Computed values

According to ωB97M-V//r2SCAN+rVV10, the reaction Hf* + 4 F* + H2(g) → Hf vacancy + HfHF3(g) + HF(g) at a top Hf atom (originally bonded to 6 F) on amorphous HfF4 (periodic surface cell, 1.39 nm² in area) (remark: r2SCAN+rVV10 missed its lab check on which materials etch; one site of one small amorphous model) has an overall reaction energy per atom removed of 5.05 eV. According to RPBE on rescaled r2SCAN geometries, a free-standing (001) nanofilm (thickness 1.07 nm) of titanium disilicide (space group Fddd) (lattice parameters ordered a < b < c, thickness 5 atomic layers, top face covered with an ordered layer of adsorbed fluorine at 5.1 atoms/nm², [1-10] transport at 300 K) (remark: not checked against measurements) has a ballistic conductance per width of 4.55 G₀/nm, a ballistic conductance per cross-sectional area of 0.327 ×10¹⁵ S/m², a ratio to the bulk's ballistic conductance per area of 0.534 and a ratio to the bulk's conductivity (at the same constant relaxation time) of 0.348. According to HSE06 on r2SCAN+rVV10 geometries, tetragonal (P42/nmc) Hf0.5Zr0.5O2 with Ti on 6.25% of the cation sites (clamped to the polar phase's (111) plane at -1% biaxial strain, in its own lowest orientation, one quasi-random Hf15Zr15Ti2O64 cell) (remark: not checked against measurements; the tetragonal cell is distorted, and is tetragonal only on average) has a calculated band gap (counting any defect levels) of 5.14 eV. At the r2SCAN+rVV10 level, the reaction SbH3(g) → SbH2* + H* (dissociative adsorption) at two neighbouring rebonded atoms at a step's foot (bare Si and bare Si) on rebonded SB steps on clean Si(001)-(2×1) (slab model with a 4.73 nm² lateral cell) (remark: a structure isn't fully relaxed; the steps were kept buckled, though a level form with spins is lower in some methods) shows a length of the new Sb-Si bond in the product of 2.59 Å and a length of the new H-Si bond in the product of 1.49 Å. At the RPBE//r2SCAN+rVV10 level, the etch step *MoF4 + *F → MoF5(g) (the Mo is an adatom, and takes F from the terrace) on Mo(110) with 3.6 F per nm² on its terrace (1.12 nm² cell) (remark: not checked against measurements; a higher saddle may lie on the way) shows an activation barrier of 0.75 eV and a reverse barrier (from the adsorbed products) of 0.21 eV. According to r2SCAN with HSE06 band edges, C on O's site in monoclinic ZrO2 (space group P21/c) (on the 4e site with 3 Zr + 1 O neighbours at a mean 2.21 Å, in the growth that favours it most, with chemical potentials relative to the elements of 0 eV for C and -4.62 eV for O) (remark: not checked against measurements) has a formation energy with Fermi level at valence band top (charge +3) of -4.49 eV, a formation energy with Fermi level at valence band top (charge +1) of 1.30 eV, a formation energy with Fermi level at valence band top (charge -1) of 7.54 eV and a formation energy with Fermi level at valence band top (charge -2) of 10.88 eV. At the r2SCAN on r2SCAN+rVV10 geometries level, a C atom (in C4H12N, which has no bond to the surface; bonded to 3 H and C; 2.6 Å above the adsorbate-free surface's top heavy atom) of reacted HNEt2 (turned into C4H12N (with H from the slab, with no bond to the surface)) on non-crystalline SiO2 carrying 4.1 OH per nm² of surface (coverage = 0.69/nm2) (remark: one small patch, and a learned potential made the glass; the surface is metastable, as it has a lower form; other products may be lower) shows a Bader charge of C (ground state) of -0.05 e, a Bader charge of C (with the core hole, counting its charge) of -1.14 e and an adsorbate's gain of Bader electrons with the core hole (which overstates the charge transfer) of 0.05. At the B2GP-PLYP-D3(BJ)//ωB97X-D3(BJ) level, gaseous W(CO)2 (name: dicarbonyltungsten) (remark: the singlet is spin-contaminated, so the true gap is probably about twice this) shows an electronic energy of the singlet relative to the triplet of 0.31 eV. According to harmonic transition-state theory on RPBE//rev-vdW-DF2, the reaction Ir(C2H4)2(acac)* → Ir(C2H4)(acac)* + C2H4* on Ir(111) (acac: acetylacetonate) (remark: it probably has a faster way to split; DFT didn't follow the whole path) has a log10 of the backward rate constant in s⁻¹ (300 °C, per site at unit coverages) of -0.3 and a log10 of the reaction probability per collision from the gas (300 °C) of -14.9. According to ωB97X-D3(BJ), gaseous Ta(SiH3)Cl4 (name: tetrachloro(silyl)tantalum) has a Ta-Si distance of 2.604 Å, a shortest Ta-Cl distance (center to ligand) of 2.263 Å, a longest Ta-Cl distance (center to ligand) of 2.299 Å, a smallest Cl-Ta-Cl angle of 93 degrees, a largest Cl-Ta-Cl angle of 159 degrees and a smallest Cl-Ta-Si angle of 79 degrees. According to r2SCAN ΔSCF on r2SCAN+rVV10 geometries, a surface O atom (bonded to 2 Ti and 4 Sr; 3.3 Å below the surface's top heavy atom; one of 12 alike) of hydroxylated tetragonal SrTiO3(001), SrO-ended, with 3.3 OH that bridge two Sr and 3.3 lattice OH per nm² (remark: its lab check passed, but had no case like this; the real surface's full reconstruction is left out; the surface is metastable, as it has a lower form) has a core-level O 1s binding energy (from the vacuum level, calibrated to one measured line) of 532.76 eV, a core-level O 1s binding-energy shift (relative to the substrate's own line) of 0.28 eV, an initial-state part of the O 1s shift (relative to the substrate's own line) of 0.16 eV and a final-state (screening) part of the O 1s shift (relative to the substrate's own line) of 0.12 eV. According to r2SCAN+rVV10, an isolated slab with 5 metal-atom layers built from bulk ferroelectric Pca21 Hf0.5Zr0.5O2 in the (111) orientation (c as the polar axis, Hf and Zr alternating plane by plane, 45 Å² slab cell with 1 × (F replacing O on its negative face plus F⁻ added on its positive face)) (remark: not checked against measurements) has an effective coordination number in cation layer 1 (counted from the polarization's positive face) of 5.8, an effective coordination number in cation layer 2 (counted from the polarization's positive face) of 6.7, an effective coordination number in cation layer 3 (counted from the polarization's positive face) of 6.8, an effective coordination number in cation layer 4 (counted from the polarization's positive face) of 6.8 and an effective coordination number in cation layer 5 (counted from the polarization's positive face) of 5.9. According to HSE06 on r2SCAN+rVV10 geometries, polar orthorhombic (Pca21) HfO2 with Si on 6.25% of the cation sites ((001) film, biaxial strain ε = 0%, one quasi-random cation arrangement in a Hf30Si2O64 cell) (remark: not checked against measurements) has a calculated band gap (counting any defect levels) of 6.10 eV. At the HSE06 + Boltzmann transport with a constant mean free path level, BaAlGe (space group P-6m2) (geometry optimized at the r²SCAN level) (remark: not checked against measurements; the lattice has imaginary phonons at 295 K in one or more functionals) shows a transverse orbital magnetoresistance Δρ/ρ (averaged over three axes, with field times mean free path at 100 T nm) of 0.49 %, a transverse orbital magnetoresistance Δρ/ρ (averaged over three axes, with field times mean free path at 1000 T nm) of 27 %, a longitudinal orbital magnetoresistance Δρ/ρ (averaged over three axes, with field times mean free path at 100 T nm) of 0.23 % and a longitudinal orbital magnetoresistance Δρ/ρ (averaged over three axes, with field times mean free path at 1000 T nm) of 11 %. According to PBEsol, polar orthorhombic (Pca21) ZrO2 with Ge on 6.25% of the cation sites ((001) film at -1% biaxial strain, one quasi-random Zr30Ge2O64 cell, single domain, axis 1 the long one and 3 along the polarization as counted from fluorite) (remark: not checked against measurements) has an elastic constant C44 of 78 GPa, an elastic constant C55 of 73 GPa and an elastic constant C66 of 113 GPa. According to RPBE//PBE0-D3(BJ), the gas-phase reaction Al(N(CH3)2)2Br → AlH(N(CH3)2)Br + CH3NCH2 (remark: not checked against measurements) has a reaction enthalpy at 298 K of 119.7 kJ/mol. According to rev-vdW-DF2, the elementary step SiHCl* → SiH* + Cl* on the Si-terminated (210) surface of TiSi (cell with b < c < a) (remark: this method missed its lab check) has an activation barrier from the adsorbed reactant of 0.05 eV. At the RPBE-D3//r2SCAN+rVV10 level, SiMe(NMe2)3 adsorbed on hydroxylated α-Al2O3(0001), with 15.3 bridging OH per nm² (undissociated, 0.73 molecules/nm²) (remark: not checked against measurements) shows an adsorption energy (negative if bound) of -0.87 eV. According to transition-state theory on CCSD(T)//ωB97M-V, the gas-phase reaction Se(NMe2)2 + NH3 → Se(NH2)(NMe2) + HNMe2 (remark: not checked against measurements; the barrier from the reactants' complex may be much higher) has a log10 of the rate per molecule in s⁻¹ under 100 Pa of the co-reactant (200 °C) of -13.3, a log10 of the rate per molecule in s⁻¹ under 100 Pa of the co-reactant (300 °C) of -10.6 and a log10 of the rate per molecule in s⁻¹ under 100 Pa of the co-reactant (400 °C) of -8.7. At the r2SCAN level, a Ga atom (bonded to 4 O; 3.04 Å from the defect) at interstitial H (charge -1; as H on metal; nearest metals In at 1.8 Å, Ga at 3.0 Å, Ga at 3.0 Å, In at 3.0 Å and Zn at 3.1 Å) in amorphous InGaZnO4 of low density (4.75 g/cm³) (remark: such values missed their lab check; a learned potential made the glass; usually not the lowest form at this charge) shows a quadrupole coupling C_Q of ⁷¹Ga of -22.4 MHz and a field-gradient asymmetry η of 0.36. At the HSE06 on r2SCAN geometries level, an O atom (bonded to 1 In, 1 Ga and 1 Zn; 2.98 Å from the defect) at an O vacancy holding one H (charge -1; as H on metal; the missing O was bonded to 2 In and 2 Zn; nearest metals Zn at 1.5 Å, In at 2.1 Å, In at 2.2 Å, Zn at 2.4 Å and In at 3.4 Å) in amorphous In-Ga-Zn-O (In:Ga:Zn = 2:1:1) (remark: such values missed their lab check; a learned potential made the glass; it may ionize in a larger cell; metals trap two of the electrons, and in HSE06 such forms are almost never as stable as charge +1) shows a quadrupole coupling C_Q of ¹⁷O of 5.64 MHz. At the ωB97M-V//ωB97X-D3(BJ) level, the gas-phase dissociation OsOCl⁻ → OsO + Cl⁻ (remark: not checked against measurements; spin-contaminated; a ground state's spin is unsure; lacks the spin-orbit correction) shows a dissociation energy at 0 K of 3.38 eV. At the r2SCAN level, the point defect Mn_{Si} in β-trisilicon tetranitride (N↑ − N↓ equivalent to 4 μB at q = -1 and 5 μB at q = -2) (remark: such values missed their lab check) shows a relaxation energy (charge -1, from the geometry of charge -2) of 0.73 eV, a Huang Rhys factor (charge -1, from the geometry of charge -2) of 9.0, an effective phonon energy (charge -1, along the -1/-2 configuration coordinate) of 71 meV, a relaxation energy (charge -2, from the geometry of charge -1) of 0.74 eV, a Huang Rhys factor (charge -2, from the geometry of charge -1) of 9.5 and an effective phonon energy (charge -2, along the -1/-2 configuration coordinate) of 68 meV. At the r2SCAN level, an O atom (bonded to 2 In and 2 Ga at 1.96 to 2.31 Å) in amorphous indium gallium oxide with an atomic In:Ga ratio of 1:1 (quenched, defect-free, sample ID 2) (remark: such values missed their lab check; a learned potential made the glass) shows a quadrupole coupling C_Q of ¹⁷O of -0.69 MHz and a field-gradient asymmetry η of 0.26. According to HSE06, P on As's site in In3AlAs4 (space group P-43m) (an ordered alloy, with the pure elements as reservoirs) (remark: not checked against measurements) has a formation energy with Fermi level in mid gap of -0.03 eV, a most stable charge with Fermi level in mid gap of 0.00 e and a formation energy with Fermi level at valence band top (charge 0) of -0.03 eV. According to LDA, rutile-phase TiO2 containing 2 Al in place of Ti and 1 vacant O site per 8 formula units (epitaxial (100) film at a biaxial strain of 0%, most stable of the arrangements tested, Cm phase) (remark: not checked against measurements) has a strain energy relative to the stress-free cell of 0.0 meV per formula unit and a mean in-plane stress (positive if tensile) of 0.0 GPa. At the ωB97M-V//ωB97X-D3(BJ) level, the gas-phase DEA reaction e⁻ + TiF → Ti + F⁻ (remark: not checked against measurements; a ground state's spin is unsure) shows a thermochemical threshold energy at 0 K of 2.41 eV. At the r2SCAN+rVV10 level, a C atom (bonded to 3 H and Si; one of 3 alike) of intact adsorbed SiMe3(OMe) on hydroxylated monoclinic HfO2 (-111) facet with 2.3 terminal OH and 2.3 μ-OH groups per nm² (coverage = 0.76/nm2) (remark: at best metastable, as a reacted form is lower) shows a bond length C-H of 1.09 Å, a bond length C-Si of 1.87 Å and a height above the adsorbate-free surface's top heavy atom of 3.4 Å. At the B3LYP-D4/C-PCM with no outer waters level, [Pt(OH)6]2− in water (singlet octahedral complex) shows a highest harmonic wavenumber of 3770 cm-1. According to PBE0-D3(BJ)//ωB97X-D3(BJ), dissociative electron ionisation of an isolated HfCl3(OAc) molecule giving neutral HfCl2(OAc), Cl⁺ and 2 outgoing electrons (remark: not checked against measurements) has a thermochemical threshold energy at 0 K of 18.12 eV. At the HSE06 on r2SCAN+rVV10 geometries level, wurtzite AlN containing 50 at.% scandium relative to total cations ((0001) epitaxial film, biaxial strain of -1%, alloy modelled by one Al24Sc24N48 SQS, spatially uniform P reversal passing through hexagonal BN-like layers) (remark: not checked against measurements) shows a switching barrier of 123.9 meV per formula unit. At the RPBE//rev-vdW-DF2 level, the SiH3 adlayer on the Mo/Si-terminated (110) surface of tetragonal MoSi2 (slab area 1.25 × 10⁻¹⁴ cm² per cell) (remark: not checked against measurements) shows a mean formation energy per adsorbate (6.4 per nm², against SiH4(g) and H2(g)) of -0.31 eV, a mean formation energy per adsorbate (7.2 per nm², against SiH4(g) and H2(g)) of -0.14 eV and a mean formation energy per adsorbate (8.0 per nm², against SiH4(g) and H2(g)) of 0.00 eV.